Computed values

CuAl2S3I in Cm
functional: hybrid DFT (HSE06)
cell volume per atom: 22.7 A^3/atom